DFT results

| formula | symmetry | system | theory | remark | work function [eV] |
|---|---|---|---|---|---|
| RuNiGeSi | P21 | (001) surface, 4.6 Å film | r2SCAN | - | 4.5 |
| Y-Au compound YAu | Cmcm, #63 | (100) surface, 11.1 Å thick | r2SCAN | - | 3.3 |
| PdSe2 (palladium diselenide) | - | (11-20) film, ca. 8 Å thick, outermost palladium exchanged for platinum | PBEsol | - | 5.1 |
| ZrTi2Nb6 | C2/m | (010) surface, 6.9 Å film | HSE06 | - | 4.6 |
| RhSn4 | P4/nbm | (100) surface, 12.6 Å film | LDA | - | 4.3 |
| Ca-Au-In-Ga compound CaAuInGa | Cmc21, #36 | (110) surface, 4.2 Å thick | LDA | - | 2.8 |
| Br2CoO3Sb2 | - | lead incorporated on the antimony sublattice in a sheet, Pb doping level: 12.5% | vdW-DF2 | not the ground state; doubtful | 6.0 |
| strontium palladium silver silicide SrPdAgSi2 | I-4m2, #119 | (100) surface, 6.5 Å thick | LDA | - | 4.1 |
| titanium gallium antimonide Ti5GaSb2 | I4/mcm, #140 | (101) surface, 11.5 Å thick | PBEsol | - | 3.9 |
| C4SiTiW2 | P3m1, #156 | (11-20) surface, 6.4 Å thick | optPBE-vdW | doubtful: the cells may differ in a second way, such as a distortion that only some of them made, so their differences needn't come from the stated change | 4.7 |
| Ba-Ca-Zn compound BaCaZn | - | (100) film, ca. 14 Å thick, in the ordered crystal's own setting, outermost Ca sites occupied by Sr | r2SCAN | - | 2.7 |
| YbNi2B2C (ytterbium nickel borocarbide) | I4/mmm, #139 | (100) surface, 5.2 Å thick | MS0 | - | 3.9 |